Simulation summary

At the EAM (force field) level, PtPd₆Ag (P4/mmm) shows a lowest optical phonon at the zone centre (negative if imaginary) of 86.20 cm⁻¹.
According to PBEsol+DMFT, AgCr₄MnSe₈ (F4̄3m) (-0.8% (001) biaxial strain) has a largest lasting moment of a d shell in the paramagnet of 4.216 μB and a largest instantaneous moment of a d shell of 4.294 μB.
At the rev-vdW-DF2 level, bismuth diselenide (C2/m) (-0.75% (001) biaxial strain) (remark: doubtful) shows a mean electron mass of 0.26 electron masses.
According to HSE, TaW₇ (Cmmm) has an energy of formation of -0.06 eV per atom.
According to HSE, W4AuGeC2 (P-6m2) has an elastic constant C33 of 366.8 GPa, an elastic constant C44 of 94.61 GPa, a Poisson's ratio (Hill average) of 0.342, a longitudinal speed of sound in a polycrystal of 4.938 km/s, a transverse speed of sound in a polycrystal of 2.423 km/s and an elastic Debye temperature of 340.2 K.
At the PET-MAD-S 1.6 (machine-learned potential) level, Zr₃NbAl₂N₂ (P3m1) shows a volume of 15.8 Å³ per atom.
According to HSE, L10 PtCo (remark: not the ground state) has a computed band gap of 0.00 eV. Experimentally, PtCo (phase not stated) has a band gap of 0 eV (metallic, no gap).
At the GGA-PBEsol level, Co₂AuSn (P4/mmm) shows a density of states within about 0.2 eV of the Fermi level of 0.806 states/eV per atom, a mean Fermi velocity of 2.045 10⁵ m/s, a spin polarisation near the Fermi level of -64.98 % and a largest spin moment on one atom of 0.646 μB.
At the GFN1-xTB (tight binding) level, Ag₈Ga (I4/mmm) shows a shear modulus (Hill average) of 16.64 GPa, a Young's modulus (Hill average) of 47.23 GPa, an elastic constant C11 of 117.8 GPa, an elastic constant C12 of 80.56 GPa, an elastic constant C13 of 92.98 GPa and an elastic constant C33 of 112.5 GPa.
At the HSE06+D3 level, methane (I4̄3m) (pressure: 0.5 GPa) (remark: doubtful: the pseudopotential, basis or grid may have caused an error) shows a density of 0.626 g/cm³.
According to sX-LDA, CaCe₂O₄ (Fd3̄m) has a net moment of 0.29 μB per atom.
At the PET-OMat-S (machine-learned potential) level, Ti3Co2Si3 (Cmcm) (+2.4% uniaxial strain along [010]) shows an energy relative to the unstrained cell of 3.889 meV/atom and a uniaxial stress, positive in tension of 3.765 GPa.
At the GGA-PBEsol level, Ti₃Te (Pm3̄n) shows a density of states within about 0.2 eV of the Fermi level of 1.487 states/eV per atom.
According to GGA-PBEsol, RuAg2O2F4 (C2/m) (-3% biaxial strain in the (010) plane, other dimensions held) has an energy relative to the unstrained cell of 3.330 meV/atom and a mean in-plane stress, positive in tension of -0.706 GPa.
According to DFT-LDA, Co2Sn (P63/mmc) (on the lattice of Co2Ge) has a density of states within about 0.2 eV of the Fermi level of 1.110 states/eV per atom and a largest spin moment on one atom of 0.000 μB.
According to HSE06+D3, elemental sulfur (P3₂21) has a computed smallest direct gap of 3.639 eV and a hole mass (harmonic mean over directions) of 1.645 m_e.
According to PET-MAD-S 1.6 (machine-learned potential), KLiZnS₂ (I4̄m2) has a bulk modulus of 32 GPa.
According to r²SCAN, Ga5N2P2As (F222) has an energy relative to the Imm2 order of -3.499 meV/atom.
According to r²SCAN, MgSn2Sb2 (R-3m) has an elastic constant C33 of 62.13 GPa, an elastic constant C44 of 24.05 GPa, a Poisson's ratio (Hill average) of 0.261, a longitudinal speed of sound in a polycrystal of 3.637 km/s, a transverse speed of sound in a polycrystal of 2.067 km/s and an elastic Debye temperature of 224.1 K.
At the GGA-PBEsol level, Pd₈Sn₂Bi (C2/m) (+1.6% axial strain along [100] at fixed cross-section) shows a density of states within about 0.4 eV of the Fermi level of 0.476 states/eV per atom, an energy relative to the unstrained cell of 2.210 meV/atom and a uniaxial stress, positive in tension of 2.673 GPa.
According to GGA-PBEsol, PbSbAsO6 (P312) has a volume of 13.7 Å³ per atom.
At the N12 level, SrY4Ag5 (P4/mmm) shows a volume of 24.4 Å³ per atom.
At the GGA-PBEsol level, LaCsSeTe (R3m) shows a lowest optical phonon at the zone centre (negative if imaginary) of 52.15 cm⁻¹, a mean electronic relative permittivity of 5.987, a long-wavelength refractive index (mean over directions) of 2.447 and a birefringence (extraordinary less ordinary index) of -0.302.
At the PET-MAD-S 1.6+D3(BJ) (machine-learned potential) level, C₂N₂Se₄ (P2₁/c) shows a lowest optical phonon at the zone centre (negative if imaginary) of 24.24 cm⁻¹.